{"compound": "N1 W2", "space_group": "I41/amd", "system": "at the r2SCAN equilibrium geometry", "method": "r2SCAN + SOC + Boltzmann transport with a constant relaxation time", "remark": "the same calculation in r2SCAN missed its lab check on Hall coefficients for a constant mean free path; the lattice has imaginary phonons at 295 K in one or more functionals", "ordinary Hall coefficient for B ∥ a and ω_cτ ≪ 1 at 295 K (R_H < 0 for electrons) [×10⁻¹⁰ m³/C]": -2.11, "ordinary part of the weak-field Hall coefficient at 295 K for H//c (R_H < 0 if electron-like) [×10⁻¹⁰ m³/C]": -1.81, "directionally averaged low-field Hall coefficient R_0 at T = 295 K [×10⁻¹⁰ m³/C]": -2.01}
{"compound": "AuCu3-type ScPd3", "method": "r2SCAN + Boltzmann transport with electron-phonon scattering", "remark": "this method missed its lab check on Hall coefficients for a constant mean free path", "ordinary low-field Hall coefficient R_H at 295 K (negative for electrons) [×10⁻¹⁰ m³/C]": 0.329, "Hall mobility limited by electron-phonon scattering at T = 295 K [cm2/V·s]": 3.0}
{"compound": "Ir3 Lu2 Si5", "space_group": "Ibam", "system": "r²SCAN meta-GGA geometry, axes labelled b, a, c from longest to shortest", "method": "r2SCAN + Boltzmann transport with a constant relaxation time", "remark": "this method missed its lab check on Hall coefficients for a constant mean free path", "ordinary Hall coefficient for B ∥ a and ω_cτ ≪ 1 at 295 K (R_H < 0 for electrons) [×10⁻¹⁰ m³/C]": 9.19, "weak-field ordinary Hall coefficient at 295 K with the magnetic field along the b axis [×10⁻¹⁰ m³/C]": -1.84, "ordinary part of the weak-field Hall coefficient at 295 K for H//c (R_H < 0 if electron-like) [×10⁻¹⁰ m³/C]": 6.18, "directionally averaged low-field Hall coefficient R_0 at T = 295 K [×10⁻¹⁰ m³/C]": 4.51}
{"compound": "ZrTi2O", "space_group": "Cmmm", "system": "r2SCAN structure, axes c < a < b", "method": "r2SCAN + Boltzmann transport with a constant mean free path", "remark": "this method missed its lab check; the mean Hall coefficient's sign depends on the scattering that is assumed; the bands' parts of the mean Hall coefficient nearly cancel, so unequal scattering could change even its sign", "ordinary Hall coefficient for B ∥ a and ω_cτ ≪ 1 at 295 K (R_H < 0 for electrons) [×10⁻¹⁰ m³/C]": 0.750, "weak-field ordinary Hall coefficient at 295 K with the magnetic field along the b axis [×10⁻¹⁰ m³/C]": 1.08, "ordinary part of the weak-field Hall coefficient at 295 K for H//c (R_H < 0 if electron-like) [×10⁻¹⁰ m³/C]": -2.28, "directionally averaged low-field Hall coefficient R_0 at T = 295 K [×10⁻¹⁰ m³/C]": -0.149}
{"compound": "NiSbSe", "space_group": "P213", "system": "r2SCAN structure", "method": "r2SCAN + SOC + Boltzmann transport with a constant mean free path", "remark": "the same calculation in r2SCAN missed its lab check; the mean Hall coefficient's sign depends on the scattering that is assumed", "ordinary low-field Hall coefficient R_H at 295 K (negative for electrons) [×10⁻¹⁰ m³/C]": 3.17}
{"compound": "Mg2Ir5GeB2", "space_group": "P4/mbm", "system": "r2SCAN structure", "method": "HSE06 + Boltzmann transport with a constant mean free path", "remark": "the same calculation in r2SCAN missed its lab check; a component's sign depends on the scattering that is assumed; so anisotropic that a polycrystal's value can lie far from the mean", "ordinary Hall coefficient for B ∥ a and ω_cτ ≪ 1 at 295 K (R_H < 0 for electrons) [×10⁻¹⁰ m³/C]": 3.83, "ordinary part of the weak-field Hall coefficient at 295 K for H//c (R_H < 0 if electron-like) [×10⁻¹⁰ m³/C]": 1.29, "directionally averaged low-field Hall coefficient R_0 at T = 295 K [×10⁻¹⁰ m³/C]": 2.98}
{"compound": "Nb5 Sb4", "space_group": "I4/m", "system": "at the r2SCAN equilibrium geometry", "method": "LAK + Boltzmann transport with a constant relaxation time", "remark": "the same calculation in r2SCAN missed its lab check on Hall coefficients for a constant mean free path", "ordinary Hall coefficient for B ∥ a and ω_cτ ≪ 1 at 295 K (R_H < 0 for electrons) [×10⁻¹⁰ m³/C]": -1.22, "ordinary part of the weak-field Hall coefficient at 295 K for H//c (R_H < 0 if electron-like) [×10⁻¹⁰ m³/C]": -15.5, "directionally averaged low-field Hall coefficient R_0 at T = 295 K [×10⁻¹⁰ m³/C]": -5.98}
{"compound": "CsCl-type OsAl", "method": "r2SCAN + Boltzmann transport with electron-phonon scattering", "remark": "this method missed its lab check on Hall coefficients for a constant mean free path", "ordinary low-field Hall coefficient R_H at 295 K (negative for electrons) [×10⁻¹⁰ m³/C]": 1.22, "Hall mobility limited by electron-phonon scattering at T = 295 K [cm2/V·s]": 19}
{"compound": "Zr3Cu4Si4", "space_group": "Immm", "system": "r2SCAN structure, axes a < b < c", "method": "r2SCAN + SOC + Boltzmann transport with a constant relaxation time", "remark": "the same calculation in r2SCAN missed its lab check on Hall coefficients for a constant mean free path", "ordinary Hall coefficient for B ∥ a and ω_cτ ≪ 1 at 295 K (R_H < 0 for electrons) [×10⁻¹⁰ m³/C]": -0.555, "weak-field ordinary Hall coefficient at 295 K with the magnetic field along the b axis [×10⁻¹⁰ m³/C]": 4.09, "ordinary part of the weak-field Hall coefficient at 295 K for H//c (R_H < 0 if electron-like) [×10⁻¹⁰ m³/C]": 8.00, "directionally averaged low-field Hall coefficient R_0 at T = 295 K [×10⁻¹⁰ m³/C]": 3.85}
{"compound": "Si1 Sn3 Zr5", "space_group": "P63/mcm", "system": "at the r2SCAN equilibrium geometry", "method": "PBEsol + Boltzmann transport with a constant mean free path", "remark": "the same calculation in r2SCAN missed its lab check; so anisotropic that a polycrystal's value can lie far from the mean", "ordinary Hall coefficient for B ∥ a and ω_cτ ≪ 1 at 295 K (R_H < 0 for electrons) [×10⁻¹⁰ m³/C]": -1.56, "ordinary part of the weak-field Hall coefficient at 295 K for H//c (R_H < 0 if electron-like) [×10⁻¹⁰ m³/C]": -0.448, "directionally averaged low-field Hall coefficient R_0 at T = 295 K [×10⁻¹⁰ m³/C]": -1.19}
{"compound": "monoclinic TaS3", "space_group": "P21/m", "system": "crystal structure from r2SCAN, cell edges b, a, c in order of increasing length", "method": "r2SCAN + SOC + Boltzmann transport with a constant mean free path", "remark": "the same calculation in r2SCAN missed its lab check; without dispersion, so weakly bound layers or chains may lie too far apart; a component's sign depends on the scattering that is assumed; so anisotropic that a polycrystal's value can lie far from the mean; numerically unsure, as it hardly conducts in one direction", "directionally averaged low-field Hall coefficient R_0 at T = 295 K [×10⁻¹⁰ m³/C]": -22.6}
{"compound": "Cu4 In1 Y1", "space_group": "F-43m", "system": "at the r2SCAN equilibrium geometry", "method": "LAK + Boltzmann transport with a constant relaxation time", "remark": "the same calculation in r2SCAN missed its lab check on Hall coefficients for a constant mean free path; its Fermi surface is small, so slight doping could change this greatly", "ordinary low-field Hall coefficient R_H at 295 K (negative for electrons) [×10⁻¹⁰ m³/C]": -659}
{"compound": "tetragonal MoSi2", "method": "RPBE + Boltzmann transport with electron-phonon scattering", "remark": "the same calculation in r2SCAN missed its lab check on Hall coefficients for a constant mean free path", "ordinary Hall coefficient for B ∥ a and ω_cτ ≪ 1 at 295 K (R_H < 0 for electrons) [×10⁻¹⁰ m³/C]": -3.37, "ordinary part of the weak-field Hall coefficient at 295 K for H//c (R_H < 0 if electron-like) [×10⁻¹⁰ m³/C]": 54.9, "directionally averaged low-field Hall coefficient R_0 at T = 295 K [×10⁻¹⁰ m³/C]": 16.0, "phonon-limited Hall mobility at 295 K from direction-averaged transport coefficients [cm2/V·s]": 93}
{"compound": "Cs5 Hg19", "space_group": "I4/m", "system": "at the r2SCAN equilibrium geometry", "method": "HSE06 + Boltzmann transport with a constant mean free path", "remark": "the same calculation in r2SCAN missed its lab check", "ordinary Hall coefficient for B ∥ a and ω_cτ ≪ 1 at 295 K (R_H < 0 for electrons) [×10⁻¹⁰ m³/C]": -36.7, "ordinary part of the weak-field Hall coefficient at 295 K for H//c (R_H < 0 if electron-like) [×10⁻¹⁰ m³/C]": -22.5, "directionally averaged low-field Hall coefficient R_0 at T = 295 K [×10⁻¹⁰ m³/C]": -32.0}
{"compound": "Ni1 P1 Zr2", "space_group": "P21/m", "system": "crystal structure from r2SCAN, cell edges b, a, c in order of increasing length", "method": "PBEsol + Boltzmann transport with a constant mean free path", "remark": "the same calculation in r2SCAN missed its lab check; so anisotropic that a polycrystal's value can lie far from the mean", "directionally averaged low-field Hall coefficient R_0 at T = 295 K [×10⁻¹⁰ m³/C]": -0.305}
{"compound": "Li5 Tl2", "space_group": "R-3m", "system": "at the r2SCAN equilibrium geometry", "method": "HSE06 + Boltzmann transport with a constant relaxation time", "remark": "the same calculation in r2SCAN missed its lab check on Hall coefficients for a constant mean free path; a component's sign depends on the scattering that is assumed", "ordinary Hall coefficient for B ∥ a and ω_cτ ≪ 1 at 295 K (R_H < 0 for electrons) [×10⁻¹⁰ m³/C]": -0.753, "ordinary part of the weak-field Hall coefficient at 295 K for H//c (R_H < 0 if electron-like) [×10⁻¹⁰ m³/C]": 1.90, "directionally averaged low-field Hall coefficient R_0 at T = 295 K [×10⁻¹⁰ m³/C]": 0.131}
{"compound": "half-Heusler MgNiBi", "system": "at the r2SCAN equilibrium geometry", "method": "r2SCAN + SOC + Boltzmann transport with a constant relaxation time", "remark": "the same calculation in r2SCAN missed its lab check on Hall coefficients for a constant mean free path", "ordinary low-field Hall coefficient R_H at 295 K (negative for electrons) [×10⁻¹⁰ m³/C]": 1.40}
{"compound": "C15 NaPt2", "space_group": "Fd-3m", "system": "r2SCAN structure", "method": "LAK + Boltzmann transport with a constant mean free path", "remark": "the same calculation in r2SCAN missed its lab check", "ordinary low-field Hall coefficient R_H at 295 K (negative for electrons) [×10⁻¹⁰ m³/C]": 1.80}
{"compound": "Al2 Ge2 Sr3", "space_group": "Immm", "system": "r2SCAN-relaxed structure, a < b < c", "method": "LAK + Boltzmann transport with a constant relaxation time", "remark": "the same calculation in r2SCAN missed its lab check on Hall coefficients for a constant mean free path; so anisotropic that a polycrystal's value can lie far from the mean", "ordinary Hall coefficient for B ∥ a and ω_cτ ≪ 1 at 295 K (R_H < 0 for electrons) [×10⁻¹⁰ m³/C]": 10.1, "weak-field ordinary Hall coefficient at 295 K with the magnetic field along the b axis [×10⁻¹⁰ m³/C]": 2.31, "ordinary part of the weak-field Hall coefficient at 295 K for H//c (R_H < 0 if electron-like) [×10⁻¹⁰ m³/C]": 5.97, "directionally averaged low-field Hall coefficient R_0 at T = 295 K [×10⁻¹⁰ m³/C]": 6.13}
{"compound": "Ge1 Lu1 Ru1", "space_group": "Pnma", "system": "crystal structure from r2SCAN, cell edges b, a, c in order of increasing length", "method": "HSE06 + Boltzmann transport with a constant relaxation time", "remark": "the same calculation in r2SCAN missed its lab check on Hall coefficients for a constant mean free path; so anisotropic that a polycrystal's value can lie far from the mean", "ordinary Hall coefficient for B ∥ a and ω_cτ ≪ 1 at 295 K (R_H < 0 for electrons) [×10⁻¹⁰ m³/C]": 1.06, "weak-field ordinary Hall coefficient at 295 K with the magnetic field along the b axis [×10⁻¹⁰ m³/C]": 7.18, "ordinary part of the weak-field Hall coefficient at 295 K for H//c (R_H < 0 if electron-like) [×10⁻¹⁰ m³/C]": 3.81, "directionally averaged low-field Hall coefficient R_0 at T = 295 K [×10⁻¹⁰ m³/C]": 4.02}
{"compound": "shandite-type Pd3Tl2S2", "system": "at the r2SCAN equilibrium geometry", "method": "PBEsol + Boltzmann transport with a constant relaxation time", "remark": "the same calculation in r2SCAN missed its lab check on Hall coefficients for a constant mean free path; a component's sign depends on the scattering that is assumed", "ordinary Hall coefficient for B ∥ a and ω_cτ ≪ 1 at 295 K (R_H < 0 for electrons) [×10⁻¹⁰ m³/C]": -1.95, "ordinary part of the weak-field Hall coefficient at 295 K for H//c (R_H < 0 if electron-like) [×10⁻¹⁰ m³/C]": 4.78, "directionally averaged low-field Hall coefficient R_0 at T = 295 K [×10⁻¹⁰ m³/C]": 0.292}
{"compound": "Ni1 P2 W1", "space_group": "P63/mmc", "system": "at the r2SCAN equilibrium geometry", "method": "r2SCAN + Boltzmann transport with a constant relaxation time", "remark": "this method missed its lab check on Hall coefficients for a constant mean free path", "ordinary Hall coefficient for B ∥ a and ω_cτ ≪ 1 at 295 K (R_H < 0 for electrons) [×10⁻¹⁰ m³/C]": 2.33, "ordinary part of the weak-field Hall coefficient at 295 K for H//c (R_H < 0 if electron-like) [×10⁻¹⁰ m³/C]": -8.93, "directionally averaged low-field Hall coefficient R_0 at T = 295 K [×10⁻¹⁰ m³/C]": -1.43}
{"compound": "spinel CuZr2S4", "system": "at the r2SCAN equilibrium geometry", "method": "r2SCAN + SOC + Boltzmann transport with a constant relaxation time", "remark": "the same calculation in r2SCAN missed its lab check on Hall coefficients for a constant mean free path", "ordinary low-field Hall coefficient R_H at 295 K (negative for electrons) [×10⁻¹⁰ m³/C]": -6.47}
{"compound": "CaGa", "space_group": "Cmcm", "system": "r2SCAN structure, axes a < c < b", "method": "PBEsol + Boltzmann transport with a constant mean free path", "remark": "the same calculation in r2SCAN missed its lab check; the lattice has imaginary phonons at 295 K in one or more functionals; so anisotropic that a polycrystal's value can lie far from the mean", "ordinary Hall coefficient for B ∥ a and ω_cτ ≪ 1 at 295 K (R_H < 0 for electrons) [×10⁻¹⁰ m³/C]": 8.99, "weak-field ordinary Hall coefficient at 295 K with the magnetic field along the b axis [×10⁻¹⁰ m³/C]": -0.965, "ordinary part of the weak-field Hall coefficient at 295 K for H//c (R_H < 0 if electron-like) [×10⁻¹⁰ m³/C]": -1.42, "directionally averaged low-field Hall coefficient R_0 at T = 295 K [×10⁻¹⁰ m³/C]": 2.20}
{"compound": "La2Rh2In", "space_group": "P4/mbm", "system": "r2SCAN structure", "method": "LAK + Boltzmann transport with a constant mean free path", "remark": "the same calculation in r2SCAN missed its lab check", "ordinary Hall coefficient for B ∥ a and ω_cτ ≪ 1 at 295 K (R_H < 0 for electrons) [×10⁻¹⁰ m³/C]": -1.91, "ordinary part of the weak-field Hall coefficient at 295 K for H//c (R_H < 0 if electron-like) [×10⁻¹⁰ m³/C]": -3.21, "directionally averaged low-field Hall coefficient R_0 at T = 295 K [×10⁻¹⁰ m³/C]": -2.34}
{"compound": "Ge3 Pd1 Sr1", "space_group": "I4mm", "system": "at the r2SCAN equilibrium geometry", "method": "r2SCAN + Boltzmann transport with a constant mean free path", "remark": "this method missed its lab check; a component's sign depends on the scattering that is assumed; the bands' parts of the mean Hall coefficient nearly cancel, so unequal scattering could change even its sign", "ordinary Hall coefficient for B ∥ a and ω_cτ ≪ 1 at 295 K (R_H < 0 for electrons) [×10⁻¹⁰ m³/C]": -1.13, "ordinary part of the weak-field Hall coefficient at 295 K for H//c (R_H < 0 if electron-like) [×10⁻¹⁰ m³/C]": 2.36, "directionally averaged low-field Hall coefficient R_0 at T = 295 K [×10⁻¹⁰ m³/C]": 0.034}
{"compound": "hcp Re", "system": "at the r2SCAN equilibrium geometry", "method": "r2SCAN + Boltzmann transport with a constant mean free path", "remark": "this method missed its lab check; the lattice has imaginary phonons at 295 K in one or more functionals", "ordinary Hall coefficient for B ∥ a and ω_cτ ≪ 1 at 295 K (R_H < 0 for electrons) [×10⁻¹⁰ m³/C]": 0.181, "ordinary part of the weak-field Hall coefficient at 295 K for H//c (R_H < 0 if electron-like) [×10⁻¹⁰ m³/C]": 1.12, "directionally averaged low-field Hall coefficient R_0 at T = 295 K [×10⁻¹⁰ m³/C]": 0.495}
{"compound": "Ti3AlC2", "space_group": "P63/mmc", "system": "r2SCAN structure", "method": "PBEsol + Boltzmann transport with a constant relaxation time", "remark": "the same calculation in r2SCAN missed its lab check on Hall coefficients for a constant mean free path; so anisotropic that a polycrystal's value can lie far from the mean", "ordinary Hall coefficient for B ∥ a and ω_cτ ≪ 1 at 295 K (R_H < 0 for electrons) [×10⁻¹⁰ m³/C]": 8.39, "ordinary part of the weak-field Hall coefficient at 295 K for H//c (R_H < 0 if electron-like) [×10⁻¹⁰ m³/C]": 1.94, "directionally averaged low-field Hall coefficient R_0 at T = 295 K [×10⁻¹⁰ m³/C]": 6.24}
{"compound": "L21 Pd2HfAl", "system": "at the r2SCAN equilibrium geometry", "method": "r2SCAN + Boltzmann transport with a constant relaxation time", "remark": "this method missed its lab check on Hall coefficients for a constant mean free path; the lattice has imaginary phonons at 295 K in one or more functionals", "ordinary low-field Hall coefficient R_H at 295 K (negative for electrons) [×10⁻¹⁰ m³/C]": 0.329}
{"compound": "Al1 Cu1 Y1", "space_group": "P-62m", "system": "at the r2SCAN equilibrium geometry", "method": "r2SCAN + SOC + Boltzmann transport with a constant relaxation time", "remark": "the same calculation in r2SCAN missed its lab check on Hall coefficients for a constant mean free path", "ordinary Hall coefficient for B ∥ a and ω_cτ ≪ 1 at 295 K (R_H < 0 for electrons) [×10⁻¹⁰ m³/C]": 1.74, "ordinary part of the weak-field Hall coefficient at 295 K for H//c (R_H < 0 if electron-like) [×10⁻¹⁰ m³/C]": 4.83, "directionally averaged low-field Hall coefficient R_0 at T = 295 K [×10⁻¹⁰ m³/C]": 2.77}
{"compound": "Ga9 Rh2", "space_group": "Pc", "system": "crystal structure from r2SCAN, cell edges b, a, c in order of increasing length", "method": "r2SCAN + Boltzmann transport with a constant relaxation time", "remark": "this method missed its lab check on Hall coefficients for a constant mean free path", "directionally averaged low-field Hall coefficient R_0 at T = 295 K [×10⁻¹⁰ m³/C]": -1.59}
{"compound": "Co1 Hf2 P1", "space_group": "P21/m", "system": "crystal structure from r2SCAN, cell edges b, a, c in order of increasing length", "method": "LAK + Boltzmann transport with a constant relaxation time", "remark": "the same calculation in r2SCAN missed its lab check on Hall coefficients for a constant mean free path", "directionally averaged low-field Hall coefficient R_0 at T = 295 K [×10⁻¹⁰ m³/C]": 0.239}